| Compound | Space group | System | Functional | Remark | Result |
|---|---|---|---|---|---|
| Ti2AsPSe8 | C2/m | (001) in-plane biaxial strain of -3.6% | DFT (LDA) | - | density of electronic states g(E) within roughly 0.4 eV on either side of the Fermi level 0.372 states/eV per atom |
| V2Pt2Se7Te | P3m1 | nonmagnetic calculation | vdW-DF2 | - | density of electronic states g(E) within roughly 0.4 eV on either side of the Fermi level 0.579 states/eV per atom |
| Pd2AgCu3 | P4/mmm | - | OFR2 | - | density of electronic states g(E) within roughly 0.4 eV on either side of the Fermi level 0.338 states/eV per atom |
| Nb3TiO8 | Pmmm | - | DFT-PBEsol | - | density of electronic states g(E) within roughly 0.4 eV on either side of the Fermi level 0.508 states/eV per atom |
| NbTa5Mo6 | Immm | pressurized to 9 GPa | hybrid DFT (HSE06) | - | density of electronic states g(E) within roughly 0.4 eV on either side of the Fermi level 0.589 states/eV per atom |
| MoCoPt2 | Pmm2 | collinear uudd ordering | AM05 | - | density of electronic states g(E) within roughly 0.4 eV on either side of the Fermi level 1.056 states/eV per atom; maximum site-projected spin moment 1.599 μ_B; ΔE with respect to the parallel-spin start 20.45 meV per Co atom |
| Ti5VAg8 | Cmmm | (001) in-plane biaxial strain of +2.4% | BEEF-vdW | not the ground state | density of electronic states g(E) within roughly 0.4 eV on either side of the Fermi level 0.783 states/eV per atom; spin polarization near the Fermi level 13.11 %; maximum site-projected spin moment 2.245 μ_B |
| Fe3PtNi12 | P4/mmm | - | DFT-PBEsol | - | density of electronic states g(E) within roughly 0.4 eV on either side of the Fermi level 1.011 states/eV per atom; spin polarization near the Fermi level -50.50 %; G_VRH 106.1 GPa; polycrystalline Young's modulus (Hill) 275.7 GPa; elastic modulus C11 316.9 GPa; elastic modulus C12 186.6 GPa |